Calculated properties

| Compound | Space group | Functional | Remark | Result |
|---|---|---|---|---|
| W2S3Se | Cm, #8 | GGA-PBEsol | - | harmonic average of the effective mass of holes over crystal directions 0.650 m_e |
| Na3Ag2Cl5 | Immm, #71 | GGA-PBE | doubtful | harmonic average of the effective mass of holes over crystal directions 1.206 m_e |
| AlInGa2Zn2O8 | Pm, #6 | GGA-PBEsol | doubtful | harmonic average of the effective mass of holes over crystal directions 1.140 m_e |
| SnGeS2 | P2_1/m, #11 | DFT-LDA | - | harmonic average of the effective mass of holes over crystal directions 0.467 m_e |
| Mg4ZnO5 | I4/mmm | GGA-PBEsol | - | harmonic average of the effective mass of holes over crystal directions 0.828 m_e; isotropic shear modulus μ (Hill approximation) 113.5 GPa; polycrystalline Young's modulus (Hill) 277.3 GPa; elastic tensor component C11 328.3 GPa; elastic tensor component C12 63.86 GPa |
| In2Te5 (diindium pentatelluride) | I4/m, #87 | r²SCAN | - | harmonic average of the effective mass of holes over crystal directions 0.328 m_e |
| Cs2SnPbCl3Br3 | Pm, #6 | DFT-LDA | - | harmonic average of the effective mass of holes over crystal directions 0.193 m_e |
| GeSc2Se4 | I-4m2, #119 | GGA-PBE | - | harmonic average of the effective mass of holes over crystal directions 0.524 m_e |